First-principles data

(0001)-oriented GeSc2Te4 surface (R-3m) by r2SCAN meta-GGA -> surface energy σ 0.0 J m⁻²
(011)-oriented Rh2SiZr surface (Pnma) by r2SCAN meta-GGA -> surface energy σ 2.1 J m⁻²
(105)-oriented Ag5Al2Mg surface (Immm) by r2SCAN meta-GGA (remark: perhaps lowered by a distortion) -> surface energy σ 0.7 J m⁻²
(110)-oriented BeP4Si2Zn surface (I-4) by r2SCAN meta-GGA -> surface energy σ 1.1 J m⁻²
(101)-oriented Cl3InNa surface (P21) by r2SCAN meta-GGA -> surface energy σ 0.2 J m⁻²
(11-28)-oriented CdSnTb surface (P63/mmc) by r2SCAN meta-GGA -> surface energy σ 1.0 J m⁻²
(100)-oriented Lu2MgSe4 surface (Fd-3m) by r2SCAN+rVV10 -> surface energy σ 0.7 J m⁻²
(201)-oriented Ag2BaTe2 surface (Pnma) by r2SCAN meta-GGA (remark: perhaps lowered by a distortion) -> surface energy σ 0.4 J m⁻²